DFT results

α-Al2O3, Ru dopant on an Al site, charge 0, spin 1/2, about C3 symmetry, nucleus: Ru with 6 O at 2.00 to 2.03 Å, part of the defect and with the most spin; DD-PBE0 on HSE06 geometries (remark: transition-metal guests' couplings missed their lab check; the orbital term is left out, and may be large); A_iso(¹⁰¹Ru) 84.8 MHz; b(¹⁰¹Ru) [A∥ = a + 2b] -34.2 MHz